DFT results

We ran r²SCAN on an In atom (bonded to 6 O at 2.09 to 2.25 Å) in a-InGaZnO4 model prepared by cooling at 3 K/ps (defect-free, melt-quenched sample 1) (remark: such values missed their lab check, which had only other elements; a learned potential made the glass) and found that its C_Q(¹¹⁵In) is 191 MHz and its quadrupolar asymmetry is 0.36.